Simulation summary

Compound & Symmetry & System & Method & Result \\
\hline
TaRu2Ti & Fm-3m & - & PBEsol+DMFT & maximum PM-phase persistent d-shell moment 0.113 μ_B; largest instantaneous d-electron local moment 1.569 μ_B; quasiparticle mass renormalisation 1.148 \\
half-Heusler TiPtGe & F-43m & +1.5% biaxial strain in the (110) plane & TPSS & E_strain 5.783 meV/atom; mean in-plane stress σ_∥ (positive = tensile) 3.631 GPa \\
W2Mo3C5 & P-6m2 & - & r2SCAN & electronic density of states near the Fermi level (within about 0.2 eV) 0.178 states/eV per atom \\
Tl2CaGeS4 & I-42m & - & LDA & ΔE_f -0.89 eV/atom \\